Relaxed structures from a DFT study of interstitial O near the interface of amorphous Hf0.5Zr0.5O2 on amorphous SiO2

They can include metastable forms and reference structures, such as a clean host or a free molecule. Learned potentials proposed many of the starting structures, and made any amorphous part.

A periodic cell (Hf20O151Si35Zr20, charge +1, net moment 1 μB), relaxed in r2SCAN:
226
Lattice="11 0 0 0 11 0 0 0 24.4819" pbc="T T T"
O 7.062 3.739 0.08
Hf 8.017 7.382 0.12
Si 8.004 2.413 0.187
Zr 3.28 10.764 0.271
O 0.771 8.689 0.462
O 1.201 3.318 0.57
O 7.043 1.294 0.941
Hf 4.309 7.591 0.949
O 9.32 2.841 1.083
Zr 10.63 4.7 1.163
O 6.224 8.003 1.222
Hf 10.787 10.292 1.243
O 1.565 0.276 1.317
O 9.061 8.77 1.358
O 8.693 5.931 1.531
Zr 7.285 10.129 1.468
O 3.982 0.876 1.915
O 9.099 0.196 1.984
O 3.374 9.256 1.958
Zr 2.248 2.154 2.088
O 0.635 5.963 2.336
O 4.222 3.349 2.499
O 3.422 6.707 2.539
Hf 5.692 1.951 2.731
O 0.253 1.673 3.029
O 7.399 3.03 2.983
O 0.225 9.119 2.958
O 5.862 10.807 2.956
Hf 9.293 1.969 3.069
O 9.821 4.183 3.234
Hf 7.87 5.005 3.207
Hf 1.674 7.679 3.316
O 7.559 9.119 3.27
O 1.743 3.643 3.45
Zr 9.361 8.249 3.377
Zr 3.722 10.484 3.563
Zr 3.905 5.004 3.684
O 5.933 5.46 3.653
O 2.563 1.052 3.985
O 8.195 0.655 4.334
Zr 0.361 5.054 4.4
O 8.347 6.651 4.367
O 10.932 7.165 4.498
O 2.714 8.811 4.617
O 5.356 1.71 4.671
O 2.18 6.033 4.698
Zr 6.714 10.056 4.861
Hf 1.126 2.042 5.011
O 9.989 2.383 5.207
O 9.234 9.141 5.287
O 4.728 10.167 5.269
O 3.889 3.898 5.412
O 7.635 4.382 5.425
O 6.176 8.143 5.495
O 0.276 0.19 5.675
Zr 6.506 6.16 5.71
O 4.46 6.303 5.657
O 1.269 3.898 5.881
Zr 9.202 0.421 5.986
O 10.173 5.334 6.125
Hf 4.17 8.365 6.206
Zr 9.772 7.363 6.305
Hf 4.468 2.198 6.392
Zr 9.043 3.666 6.647
O 2.422 1.61 6.664
Hf 2.757 5.19 6.657
O 7.334 10.693 6.699
O 8.008 6.645 7.111
O 0.51 8.091 7.175
Zr 0.993 10.091 7.16
O 8.481 1.805 7.255
O 2.876 9.783 7.389
O 3.151 7.055 7.531
O 4.91 0.587 7.629
O 5.954 2.91 7.623
O 9.682 10.065 7.833
O 9.028 8.906 7.912
O 3.422 3.671 8.009
O 5.12 8.733 7.968
O 0.017 3.087 8.09
O 1.264 5.527 8.105
O 5.788 5.751 8.199
Zr 6.803 1.003 8.298
Zr 1.82 2.257 8.544
O 0.644 0.478 8.569
O 8.765 4.213 8.607
Hf 1.665 7.424 8.884
Hf 7.77 6.02 9.04
Hf 4.099 10.334 9.058
Hf 5.106 4.013 9.309
Zr 10.822 4.645 9.329
O 9.769 6.506 9.333
Hf 4.903 7.358 9.419
O 3.22 1.19 9.59
O 3.184 8.518 9.711
O 0.422 8.954 9.684
O 6.129 10.445 9.664
O 8.489 1.131 9.762
O 6.935 7.595 9.893
O 3.773 5.792 10.005
Zr 10.158 10.84 9.957
O 5.957 2.194 10.097
O 6.852 4.63 10.303
O 1.39 3.551 10.389
O 1.085 6.279 10.585
Hf 7.959 2.93 10.683
O 9.083 9.289 10.828
O 9.833 3.673 11.008
Zr 10.416 7.661 11.027
O 3.989 3.627 11.064
Zr 7.061 9.353 11.122
O 10.994 0.876 11.282
O 3.937 10.57 11.347
O 5.102 8.293 11.372
Hf 4.166 1.66 11.477
Hf 2.608 5.072 11.534
Hf 0.293 2.676 12.026
O 8.976 6.616 12.03
Si 4.188 9.283 12.297
O 7.341 10.922 12.258
O 2.386 1.913 12.456
O 7.81 2.462 12.548
O 0.375 7.882 12.704
O 5.395 1.566 12.986
O 1.03 4.368 13.084
O 3.497 5.897 13.092
O 7.273 8.198 13.113
O 2.929 8.695 13.113
Si 6.963 1.208 13.157
Si 8.402 7.043 13.46
O 5.239 9.726 13.483
O 0.328 1.923 13.88
Si 1.857 1.436 13.955
O 1.985 10.863 14.084
O 7.709 5.856 14.298
Si 0.073 7.619 14.263
Si 6.164 8.661 14.27
O 9.658 4.168 14.366
O 9.467 7.797 14.431
Si 4.322 6.029 14.473
O 5.352 7.304 14.521
Si 2.322 9.359 14.481
Si 0.25 4.582 14.551
O 7.377 0.924 14.689
O 5.069 4.601 14.7
O 0.45 6.158 14.792
O 2.798 2.175 15.012
O 0.986 8.673 15.061
Si 8.408 4.743 15.259
O 7.029 9.391 15.424
O 3.426 9.321 15.659
O 7.224 3.787 15.848
O 3.459 6.279 15.841
O 0.719 3.888 15.925
Si 7.638 10.867 15.866
Si 5.606 3.902 16.071
O 9.195 10.944 16.334
O 4.948 2.448 16.386
Si 3.396 2.004 16.504
O 9.143 5.418 16.525
O 3.084 0.516 17.016
O 0.302 1.451 16.96
O 6.832 0.289 17.192
Si 0.899 2.96 17.233
Si 3.365 9.945 17.152
O 5.075 4.829 17.311
Si 4.19 6.202 17.297
O 2.502 2.932 17.489
Si 9.994 0.678 17.551
O 5.285 7.369 17.551
O 4.763 9.851 17.872
Si 8.916 5.722 18.088
O 2.359 9.071 18.06
O 9.145 1.829 18.348
O 7.58 6.54 18.282
Si 6.173 10.38 18.333
O 3.079 6.47 18.445
O 0.16 3.493 18.58
O 10.162 6.586 18.613
Si 6.424 7.528 18.693
O 7.019 9.038 18.667
O 10.344 10.579 18.692
O 8.71 4.355 18.914
Si 2.584 7.871 19.138
Si 9.692 3.117 19.182
O 5.98 0.267 19.647
O 1.198 7.597 19.85
Si 10.653 7.245 19.992
O 5.892 7.124 20.175
Si 9.893 10.222 20.209
O 3.624 8.369 20.295
O 9.868 8.617 20.36
O 8.428 10.789 20.581
Si 7.021 0.535 20.829
O 9.692 2.867 20.798
O 7.209 2.123 20.928
O 10.441 6.178 21.202
Si 4.713 7.569 21.193
O 10.948 10.924 21.231
Si 8.374 2.874 21.748
O 3.942 6.303 21.844
O 7.832 4.348 22.117
O 6.332 0.017 22.189
O 5.384 8.539 22.332
Si 0.451 0.345 22.696
O 1.019 1.882 22.713
Si 10.661 6.614 22.748
O 1.053 7.511 22.661
O 5.212 4.235 22.787
O 2.607 4.128 22.904
Si 3.89 5.156 23.002
O 1.747 10.288 23.037
Si 6.104 9.751 23.128
O 8.556 2.076 23.17
Si 6.702 4.651 23.247
O 9.432 7.487 23.267
Si 1.97 2.829 23.641
O 6.779 6.192 23.635
Si 1.615 8.674 23.595
O 10.787 5.385 23.813
O 10.438 0.029 23.887
O 7.482 9.35 23.895
O 3.19 8.608 23.992
O 3.079 1.827 24.289
O 3.941 5.916 24.427
O 5.248 10.27 24.432

A periodic cell (Hf20O151Si35Zr20, charge +2), relaxed in r2SCAN:
226
Lattice="11 0 0 0 11 0 0 0 24.4819" pbc="T T T"
O 7.056 3.681 0.102
Hf 8.009 7.334 0.117
Si 8.021 2.367 0.19
Zr 3.284 10.735 0.231
O 0.788 8.648 0.528
O 1.182 3.285 0.567
O 7.061 1.237 0.927
Hf 4.311 7.563 0.899
O 9.319 2.781 1.122
Zr 10.601 4.639 1.154
O 6.224 7.99 1.203
O 1.583 0.222 1.346
Hf 10.79 10.265 1.298
O 9.052 8.71 1.379
Zr 7.274 10.082 1.424
O 8.685 5.848 1.505
O 3.982 0.863 1.884
O 3.409 9.238 1.905
O 9.075 0.122 2.068
Zr 2.228 2.117 2.07
O 0.597 5.925 2.349
O 4.202 3.33 2.482
O 3.401 6.681 2.49
Hf 5.674 1.934 2.705
O 5.855 10.786 2.921
O 0.228 1.601 3.037
O 7.401 2.959 3.008
O 0.195 9.072 3.008
Hf 9.271 1.887 3.135
Hf 7.865 4.945 3.172
O 9.801 4.124 3.275
Hf 1.632 7.598 3.254
O 7.512 9.056 3.251
Zr 9.327 8.214 3.413
O 1.695 3.59 3.454
Zr 3.7 10.467 3.502
Zr 3.91 4.999 3.643
O 5.931 5.417 3.623
O 2.574 1.043 3.967
O 8.305 6.597 4.325
Zr 0.342 5.001 4.42
O 8.153 0.537 4.462
O 10.895 7.112 4.532
O 2.746 8.744 4.535
O 5.368 1.701 4.654
O 2.161 6.017 4.666
Zr 6.696 10.052 4.754
Hf 1.16 2.029 5.018
O 4.709 10.176 5.215
O 10.004 2.284 5.261
O 3.886 3.895 5.379
O 6.109 8.134 5.39
O 9.178 9.078 5.36
O 7.597 4.353 5.453
O 4.445 6.292 5.591
O 0.37 0.147 5.681
Zr 6.52 6.168 5.668
O 1.286 3.894 5.894
Zr 9.341 0.246 6.071
O 10.124 5.26 6.149
Hf 4.108 8.363 6.055
Hf 4.494 2.228 6.371
Zr 9.854 7.284 6.358
Zr 8.964 3.547 6.638
Hf 2.806 5.203 6.629
O 2.475 1.653 6.659
O 7.079 10.378 6.975
O 8.252 1.652 7.096
O 8.013 6.724 7.083
O 0.574 8.058 7.18
Zr 1.008 10.103 7.256
O 2.961 9.71 7.356
O 4.903 0.645 7.631
O 3.341 7.069 7.593
O 5.941 2.978 7.666
O 6.843 9.159 7.68
O 5.384 8.907 7.83
O 9.899 10.317 7.781
O 3.452 3.747 8.007
O 0.003 3.015 8.101
O 1.309 5.561 8.05
O 5.807 5.797 8.198
Zr 6.733 1.151 8.449
Zr 1.865 2.31 8.562
O 8.744 4.203 8.569
O 1.04 0.433 8.742
Hf 1.734 7.432 8.869
Hf 7.783 6.059 9.016
Hf 4.025 10.496 9.093
O 9.799 6.54 9.207
Hf 5.108 4.076 9.348
Zr 10.835 4.657 9.258
Hf 4.906 7.381 9.429
O 3.381 1.374 9.633
O 3.284 8.605 9.631
O 0.497 8.943 9.648
O 8.476 1.234 9.725
O 6.923 7.646 9.847
O 6.005 10.541 9.754
Zr 10.148 10.847 9.783
O 6.008 2.289 10.139
O 3.818 5.862 10.062
O 1.407 3.592 10.349
O 6.877 4.704 10.311
O 1.103 6.303 10.534
Hf 8.012 3.019 10.702
O 9.079 9.322 10.689
O 9.869 3.795 10.975
Zr 10.428 7.693 10.956
O 10.924 0.976 11.135
O 4.005 3.694 11.125
Zr 7.064 9.394 11.129
O 5.095 8.343 11.364
O 3.857 10.631 11.38
Hf 4.171 1.723 11.563
Hf 2.583 5.101 11.583
O 8.933 6.668 11.909
Hf 0.28 2.684 11.985
O 7.411 10.949 12.242
Si 4.176 9.329 12.296
O 2.363 1.945 12.456
O 7.905 2.486 12.552
O 0.366 7.857 12.646
O 5.483 1.603 12.992
O 1.049 4.39 13.065
O 3.476 5.95 13.108
O 7.26 8.22 13.063
O 2.927 8.715 13.105
Si 7.051 1.235 13.158
Si 8.383 7.041 13.369
O 5.253 9.765 13.463
O 0.29 1.938 13.84
Si 1.816 1.451 13.95
O 1.948 10.878 14.05
O 7.697 5.839 14.189
Si 0.061 7.613 14.214
Si 6.173 8.688 14.249
O 9.665 4.198 14.33
O 9.452 7.772 14.348
Si 0.255 4.595 14.536
Si 4.32 6.067 14.481
O 5.36 7.335 14.509
Si 2.291 9.379 14.463
O 7.463 0.93 14.681
O 5.055 4.629 14.68
O 0.464 6.171 14.771
O 2.77 2.173 15.004
O 0.943 8.693 15.007
Si 8.396 4.767 15.204
O 7.061 9.4 15.39
O 3.382 9.342 15.645
O 7.218 3.804 15.794
O 0.704 3.889 15.909
O 3.47 6.313 15.851
Si 7.681 10.864 15.86
Si 5.602 3.914 16.041
O 4.942 2.457 16.342
O 9.231 10.908 16.349
Si 3.392 2.014 16.492
O 9.1 5.479 16.469
O 3.087 0.53 17.021
O 0.317 1.449 16.952
Si 3.358 9.956 17.144
O 6.851 0.29 17.167
Si 0.9 2.965 17.223
O 5.081 4.827 17.294
Si 4.206 6.207 17.305
O 2.504 2.954 17.47
Si 10.023 0.661 17.559
O 5.315 7.359 17.555
O 4.781 9.846 17.81
Si 8.926 5.723 18.052
O 2.372 9.08 18.073
O 9.158 1.804 18.348
O 7.625 6.572 18.319
Si 6.174 10.388 18.304
O 3.095 6.476 18.452
O 0.159 3.49 18.57
O 10.206 6.536 18.589
Si 6.442 7.536 18.703
O 7.015 9.052 18.672
O 10.386 10.573 18.708
O 8.702 4.335 18.838
Si 2.591 7.873 19.145
Si 9.686 3.112 19.159
O 5.966 0.287 19.61
O 1.203 7.597 19.859
Si 10.661 7.216 19.971
O 5.901 7.116 20.177
Si 9.879 10.186 20.201
O 3.629 8.358 20.311
O 9.849 8.578 20.327
O 8.412 10.765 20.54
Si 7.01 0.513 20.799
O 9.672 2.887 20.78
O 7.202 2.096 20.95
O 10.449 6.148 21.188
Si 4.712 7.531 21.19
O 10.894 10.867 21.279
Si 8.371 2.861 21.748
O 3.945 6.248 21.819
O 7.81 4.323 22.14
O 6.32 10.957 22.146
O 5.382 8.47 22.362
Si 0.4 0.307 22.731
O 0.964 1.845 22.728
Si 10.642 6.566 22.738
O 1.023 7.478 22.697
O 5.189 4.179 22.817
O 2.578 4.089 22.886
Si 3.868 5.113 22.984
Si 6.108 9.708 23.105
O 1.701 10.256 23.075
O 8.588 2.065 23.172
Si 6.678 4.599 23.273
O 9.406 7.435 23.252
Si 1.938 2.797 23.625
Si 1.588 8.638 23.626
O 6.742 6.136 23.686
O 10.76 5.337 23.813
O 7.49 9.316 23.879
O 3.177 8.584 23.965
O 10.411 10.994 23.951
O 3.046 1.792 24.273
O 3.9 5.886 24.404
O 5.255 10.244 24.408

A periodic cell (Hf20O151Si35Zr20, charge +2), relaxed in r2SCAN:
226
Lattice="11 0 0 0 11 0 0 0 24.4819" pbc="T T T"
O 7.123 3.772 0.121
Hf 8.015 7.409 0.12
Si 8.038 2.421 0.199
Zr 3.32 10.748 0.229
O 1.234 3.299 0.564
O 0.816 8.727 0.592
O 7.046 1.308 0.914
Hf 4.317 7.581 0.91
O 9.338 2.821 1.133
Zr 10.695 4.595 1.184
O 6.218 8.046 1.164
O 9.079 8.826 1.306
O 1.649 0.245 1.351
Zr 7.28 10.142 1.393
Hf 10.805 10.369 1.39
O 8.685 6.16 1.755
O 4.029 0.889 1.895
O 3.473 9.276 1.91
O 9.022 0.188 2.058
Zr 2.267 2.111 2.079
O 0.651 5.916 2.338
O 4.194 3.365 2.512
O 3.409 6.71 2.509
Hf 5.685 1.965 2.72
O 5.91 10.801 2.931
O 0.194 1.492 2.991
O 7.403 3.002 3.026
O 0.14 9.062 3.02
Hf 9.255 1.907 3.152
Zr 9.296 8.071 3.247
O 7.526 8.995 3.184
O 9.81 4.146 3.264
Hf 7.875 4.988 3.277
Hf 1.615 7.614 3.268
O 1.598 3.529 3.449
Zr 3.76 10.485 3.51
Zr 3.951 5.049 3.671
O 5.944 5.452 3.676
O 2.576 1.034 3.961
Zr 0.353 4.985 4.44
O 8.134 0.542 4.464
O 8.317 6.601 4.474
O 10.883 7.091 4.479
O 2.754 8.76 4.53
O 5.322 1.71 4.647
O 2.159 6.014 4.674
Zr 6.772 9.961 4.733
Hf 1.156 2.001 5.011
O 10.013 2.281 5.241
O 4.778 10.136 5.203
O 9.106 9.076 5.309
O 3.875 3.894 5.378
O 6.121 8.076 5.418
O 7.61 4.342 5.487
O 4.428 6.282 5.612
O 0.363 0.122 5.67
Zr 6.511 6.134 5.798
O 1.293 3.873 5.901
Zr 9.335 0.217 6.051
O 10.127 5.255 6.149
Hf 4.111 8.357 6.053
Zr 9.793 7.311 6.269
Hf 4.479 2.225 6.375
Hf 2.799 5.19 6.639
O 2.463 1.637 6.652
Zr 9.003 3.534 6.665
O 7.075 10.362 6.969
O 8.267 1.637 7.092
O 8.035 6.729 7.144
O 0.538 8.035 7.149
Zr 0.992 10.073 7.245
O 2.951 9.693 7.351
O 4.893 0.633 7.628
O 3.337 7.058 7.604
O 5.94 2.964 7.66
O 6.841 9.155 7.689
O 5.377 8.897 7.833
O 9.884 10.288 7.766
O 3.45 3.725 8.006
O 10.988 3.01 8.094
O 1.305 5.543 8.065
O 5.827 5.785 8.162
Zr 6.731 1.135 8.431
Zr 1.852 2.289 8.555
O 8.742 4.187 8.587
O 1.015 0.422 8.72
Hf 1.713 7.425 8.85
Hf 7.801 6.051 9.059
Hf 4.021 10.479 9.09
Hf 5.109 4.057 9.348
Zr 10.837 4.644 9.28
O 9.8 6.5 9.297
Hf 4.897 7.369 9.428
O 3.362 1.35 9.63
O 3.274 8.587 9.631
O 0.487 8.934 9.631
O 8.468 1.216 9.717
O 5.997 10.532 9.756
Zr 10.134 10.832 9.769
O 6.91 7.634 9.857
O 6.002 2.272 10.13
O 3.851 5.828 10.06
O 1.405 3.574 10.348
O 6.866 4.689 10.317
O 1.133 6.31 10.547
Hf 8.009 3 10.695
O 9.074 9.305 10.688
O 9.869 3.766 10.984
Zr 10.442 7.694 10.981
O 10.922 0.954 11.122
O 4 3.668 11.12
Zr 7.058 9.385 11.132
O 5.088 8.329 11.365
O 3.846 10.612 11.381
Hf 4.171 1.701 11.558
Hf 2.587 5.085 11.581
Hf 0.283 2.654 11.986
O 8.961 6.666 11.953
O 7.418 10.945 12.233
Si 4.176 9.317 12.301
O 2.365 1.925 12.458
O 7.899 2.481 12.547
O 0.379 7.892 12.667
O 5.482 1.587 12.989
O 1.045 4.374 13.057
O 3.477 5.936 13.104
O 7.272 8.22 13.072
O 2.943 8.702 13.133
Si 7.053 1.226 13.153
Si 8.402 7.054 13.404
O 5.264 9.763 13.453
O 0.293 1.915 13.841
Si 1.822 1.439 13.957
O 1.964 10.867 14.072
O 7.711 5.864 14.236
Si 0.075 7.625 14.232
Si 6.176 8.685 14.249
O 9.66 4.197 14.336
O 9.468 7.797 14.377
Si 0.252 4.592 14.526
Si 4.321 6.065 14.478
O 5.356 7.335 14.499
Si 2.315 9.371 14.49
O 7.481 0.92 14.671
O 5.062 4.633 14.685
O 0.466 6.167 14.756
O 2.772 2.176 15.005
O 0.973 8.68 15.043
Si 8.406 4.771 15.23
O 7.059 9.395 15.395
O 3.411 9.347 15.671
O 7.221 3.814 15.815
O 3.467 6.318 15.845
O 0.707 3.885 15.896
Si 7.671 10.863 15.862
Si 5.603 3.926 16.053
O 4.936 2.474 16.356
O 9.208 10.905 16.391
Si 3.388 2.024 16.497
O 9.133 5.459 16.497
O 3.083 0.539 17.024
O 0.3 1.456 16.961
O 6.798 0.303 17.134
Si 0.889 2.973 17.219
Si 3.352 9.967 17.169
O 5.082 4.849 17.299
Si 4.203 6.227 17.3
O 2.492 2.959 17.473
O 5.307 7.387 17.542
Si 10.013 0.67 17.585
O 4.747 9.864 17.892
Si 8.924 5.734 18.071
O 2.346 9.088 18.077
O 7.618 6.593 18.283
Si 6.164 10.415 18.306
O 9.146 1.819 18.365
O 3.092 6.493 18.448
O 0.143 3.514 18.556
O 10.192 6.55 18.631
Si 6.443 7.564 18.683
O 7.019 9.081 18.653
O 10.395 10.599 18.744
O 8.687 4.355 18.871
Si 2.584 7.884 19.149
Si 9.681 3.131 19.167
O 5.995 0.342 19.594
O 1.209 7.597 19.883
Si 10.665 7.227 20.008
O 5.912 7.15 20.163
Si 9.887 10.204 20.236
O 3.628 8.372 20.308
O 9.863 8.595 20.361
O 8.415 10.78 20.559
Si 7.024 0.553 20.796
O 9.698 2.906 20.789
O 7.227 2.133 20.954
O 10.472 6.161 21.23
Si 4.722 7.557 21.181
O 10.884 10.885 21.328
Si 8.395 2.895 21.755
O 3.977 6.267 21.819
O 6.307 0 22.128
O 7.842 4.363 22.136
O 5.382 8.508 22.347
O 1.003 1.864 22.731
Si 0.418 0.332 22.77
O 5.231 4.209 22.829
Si 10.65 6.582 22.781
O 1.038 7.478 22.776
O 2.616 4.106 22.88
Si 3.903 5.135 22.987
Si 6.114 9.746 23.083
O 1.713 10.272 23.092
O 8.601 2.105 23.183
Si 6.719 4.65 23.273
O 9.422 7.468 23.266
Si 1.992 2.807 23.616
O 6.78 6.185 23.682
Si 1.59 8.668 23.679
O 7.502 9.356 23.842
O 10.722 5.349 23.866
O 10.453 0.061 24.017
O 3.19 8.606 23.984
O 3.095 1.81 24.271
O 3.921 5.902 24.409
O 5.287 10.298 24.395

A periodic cell (Hf20O151Si35Zr20, charge +1, net moment 1 μB), relaxed in r2SCAN:
226
Lattice="11 0 0 0 11 0 0 0 24.4819" pbc="T T T"
O 7.091 3.727 0.078
Hf 8.018 7.363 0.117
Si 8.033 2.399 0.181
Zr 3.296 10.749 0.263
O 0.776 8.702 0.488
O 1.207 3.31 0.569
O 7.067 1.272 0.906
Hf 4.305 7.58 0.926
O 9.331 2.81 1.108
Zr 10.636 4.664 1.176
O 6.218 7.996 1.166
O 1.591 0.261 1.325
O 9.074 8.77 1.329
Hf 10.798 10.306 1.288
Zr 7.288 10.119 1.408
O 8.691 5.961 1.586
O 4.012 0.866 1.902
O 3.421 9.264 1.94
O 9.074 0.16 2.043
Zr 2.262 2.135 2.08
O 0.617 5.948 2.343
O 4.218 3.349 2.483
O 3.415 6.702 2.52
Hf 5.691 1.944 2.723
O 5.918 10.792 2.929
O 0.235 1.63 3.019
O 7.407 2.997 2.997
O 0.21 9.088 2.972
Hf 9.277 1.925 3.115
Hf 7.868 4.983 3.238
O 7.514 8.984 3.188
O 9.817 4.148 3.257
Hf 1.684 7.659 3.326
Zr 9.363 8.176 3.331
O 1.72 3.611 3.446
Zr 3.763 10.478 3.559
Zr 3.914 5.004 3.674
O 5.934 5.446 3.662
O 2.581 1.042 3.96
O 8.154 0.572 4.421
Zr 0.349 5.04 4.411
O 8.358 6.615 4.397
O 10.919 7.148 4.51
O 5.308 1.712 4.641
O 2.753 8.807 4.583
O 2.174 6.029 4.675
Zr 6.817 9.951 4.751
Hf 1.166 2.044 5.001
O 10.005 2.324 5.242
O 9.159 9.118 5.247
O 4.835 10.115 5.209
O 3.89 3.909 5.394
O 7.622 4.349 5.438
O 6.226 8.098 5.532
O 0.361 0.175 5.617
O 4.451 6.31 5.653
Zr 6.493 6.127 5.758
O 1.263 3.905 5.877
Zr 9.331 0.362 6.039
O 10.138 5.305 6.124
Hf 4.186 8.375 6.202
Zr 9.748 7.331 6.292
Hf 4.474 2.215 6.391
O 2.464 1.654 6.645
Zr 9.008 3.601 6.657
Hf 2.76 5.195 6.655
O 7.37 10.38 6.949
O 8.248 1.738 7.093
O 8.021 6.617 7.132
O 0.448 8.071 7.18
Zr 0.966 10.096 7.177
O 2.905 9.766 7.312
O 4.982 0.561 7.537
O 3.144 7.056 7.527
O 5.901 2.962 7.68
O 7.765 9.314 7.668
O 9.932 10.428 7.746
O 3.42 3.726 8.004
O 5.124 8.753 7.971
O 10.993 2.997 8.091
O 1.244 5.513 8.08
O 5.781 5.77 8.201
Zr 6.729 1.131 8.442
Zr 1.855 2.255 8.573
O 8.741 4.172 8.604
O 1.06 0.385 8.724
Hf 1.643 7.409 8.873
Hf 4.032 10.362 9.002
Hf 7.76 6.023 9.067
Hf 5.073 4.057 9.346
Zr 10.818 4.622 9.296
O 9.761 6.485 9.312
Hf 4.878 7.384 9.42
O 3.439 1.327 9.541
O 8.468 1.199 9.723
O 3.155 8.542 9.678
O 0.408 8.921 9.665
O 6.027 10.517 9.716
Zr 10.161 10.791 9.771
O 6.914 7.607 9.886
O 3.762 5.805 10.014
O 6 2.251 10.134
O 6.849 4.66 10.327
O 1.401 3.545 10.356
O 1.066 6.27 10.568
Hf 8 2.975 10.699
O 9.059 9.3 10.719
O 9.857 3.739 11.008
Zr 10.388 7.665 10.999
O 10.929 0.939 11.113
O 3.987 3.649 11.114
Zr 7.046 9.385 11.086
O 5.071 8.334 11.348
O 3.826 10.592 11.343
Hf 4.172 1.665 11.491
Hf 2.578 5.075 11.548
Hf 0.283 2.635 11.982
O 8.931 6.633 11.993
Si 4.143 9.309 12.275
O 7.378 10.917 12.253
O 2.367 1.891 12.431
O 7.868 2.46 12.554
O 0.347 7.885 12.677
O 5.441 1.569 12.968
Si 7.008 1.209 13.146
O 1.025 4.355 13.062
O 3.465 5.916 13.092
O 7.242 8.213 13.078
O 2.913 8.682 13.11
Si 8.368 7.054 13.429
O 5.208 9.752 13.455
O 0.301 1.886 13.836
Si 1.834 1.42 13.931
O 1.978 10.851 14.082
Si 0.046 7.617 14.236
Si 6.136 8.682 14.235
O 9.637 4.175 14.34
O 7.686 5.864 14.272
O 9.44 7.8 14.399
Si 0.231 4.579 14.516
Si 4.303 6.047 14.463
O 5.329 7.324 14.499
Si 2.304 9.345 14.475
O 7.412 0.926 14.681
O 5.053 4.619 14.683
O 0.427 6.156 14.76
O 2.772 2.172 14.983
O 0.959 8.666 15.043
Si 8.391 4.754 15.234
O 7.007 9.396 15.394
O 3.401 9.304 15.66
O 7.207 3.797 15.825
O 3.447 6.29 15.835
O 0.694 3.874 15.889
Si 7.632 10.859 15.853
Si 5.589 3.91 16.048
O 4.928 2.456 16.353
O 9.181 10.905 16.353
Si 3.378 2.005 16.473
O 9.126 5.429 16.503
O 0.284 1.44 16.94
O 3.075 0.515 16.991
Si 3.346 9.944 17.146
O 6.801 0.29 17.16
Si 0.878 2.954 17.2
O 5.062 4.83 17.297
Si 4.184 6.206 17.287
O 2.48 2.93 17.459
O 5.286 7.369 17.534
Si 9.988 0.661 17.55
O 4.74 9.85 17.875
Si 8.909 5.718 18.07
O 2.34 9.077 18.066
O 9.131 1.813 18.339
O 7.589 6.557 18.277
Si 6.154 10.388 18.312
O 3.077 6.477 18.438
O 0.138 3.491 18.544
O 10.166 6.557 18.615
Si 6.422 7.536 18.676
O 7.006 9.05 18.65
O 10.361 10.581 18.704
O 8.687 4.344 18.883
Si 2.575 7.872 19.136
Si 9.676 3.111 19.155
O 5.976 0.288 19.619
O 1.194 7.587 19.855
Si 10.65 7.227 19.991
O 5.889 7.126 20.157
Si 9.886 10.207 20.211
O 3.615 8.361 20.297
O 9.861 8.6 20.35
O 8.416 10.772 20.56
Si 7.017 0.527 20.808
O 9.692 2.87 20.773
O 7.215 2.111 20.936
O 10.448 6.161 21.207
Si 4.708 7.552 21.179
O 10.915 10.903 21.263
Si 8.387 2.869 21.738
O 3.952 6.272 21.822
O 7.834 4.338 22.107
O 6.318 10.992 22.155
O 5.377 8.51 22.33
Si 0.433 0.336 22.719
O 1.008 1.87 22.719
O 1.046 7.492 22.69
O 5.216 4.21 22.797
Si 10.655 6.594 22.755
O 2.607 4.109 22.891
Si 3.893 5.135 22.988
O 1.731 10.28 23.046
Si 6.105 9.731 23.102
O 8.597 2.082 23.162
Si 6.709 4.63 23.244
O 9.425 7.474 23.256
Si 1.97 2.816 23.636
O 6.785 6.169 23.635
Si 1.601 8.67 23.609
O 10.761 5.368 23.83
O 10.436 0.037 23.931
O 7.491 9.335 23.859
O 3.184 8.604 23.983
O 3.079 1.817 24.287
O 3.932 5.904 24.409
O 5.265 10.266 24.409
